{"formula": "ZrHfS2Se2", "case": "2D sheet", "xc": "optB88-vdW", "remark": "doubtful", "electron affinity (EA) [eV]": 5.35}
{"formula": "Al2SeS", "case": "sheet", "xc": "DFT-HSE06", "electron affinity (EA) [eV]": 3.77}
{"formula": "ScSbSe2Te", "case": "sheet, +2% biaxial strain in its plane", "xc": "TPSS", "remark": "doubtful", "electron affinity (EA) [eV]": 4.33}
{"formula": "In6TeSSe4", "case": "2D sheet, in-plane uniaxial ε = +3.2%, ⊥ shortest lattice translation", "xc": "DFT-PBEsol", "remark": "doubtful", "electron affinity (EA) [eV]": 4.38}
{"formula": "gallium selenide", "case": "2D sheet", "xc": "HSE06@PBE", "electron affinity (EA) [eV]": 3.69}
{"formula": "vanadium(III) oxychloride", "case": "2D sheet", "xc": "PBE+U", "electron affinity (EA) [eV]": 4.75}
{"formula": "GaAl2In3Se6", "case": "2D sheet, in-plane strain: +2.25%, biaxial", "xc": "PBEsol+D3(BJ)", "remark": "doubtful", "electron affinity (EA) [eV]": 4.41}
{"formula": "Mo2SSe3", "case": "2D sheet, uniaxial strain of -1.5% parallel to the shortest primitive vector", "xc": "HSE06@PBE", "remark": "doubtful", "electron affinity (EA) [eV]": 3.26}
{"formula": "MoWS4", "case": "2D sheet, in-plane strain: +1.5%, biaxial", "xc": "PBEsol+SOC", "electron affinity (EA) [eV]": 4.25}
{"formula": "lithium tetrabromoaluminate", "case": "2D sheet, in the LiAlCl4 lattice", "xc": "DFT-PBEsol", "electron affinity (EA) [eV]": 3.47}
{"formula": "boron nitride", "case": "2D sheet, uniaxial strain of +2.4% parallel to the shortest primitive vector", "xc": "DFT (LDA)", "electron affinity (EA) [eV]": 1.57}
{"formula": "ScTeCl", "case": "2D sheet", "xc": "DFT-PBEsol", "electron affinity (EA) [eV]": 4.97}
{"formula": "In2SeS", "case": "sheet", "xc": "r2SCAN+rVV10", "remark": "doubtful", "electron affinity (EA) [eV]": 4.37}
{"formula": "WMoO6", "case": "sheet, +0.8% biaxial strain in its plane", "xc": "DFT-r2SCAN", "remark": "doubtful", "electron affinity (EA) [eV]": 6.78}
{"formula": "Zr2S3Se", "case": "2D sheet", "xc": "DFT-PBE", "electron affinity (EA) [eV]": 5.26}
{"formula": "Mo2S3Te", "case": "sheet, +1.5% biaxial strain in its plane", "xc": "HSE06@PBE", "electron affinity (EA) [eV]": 3.84}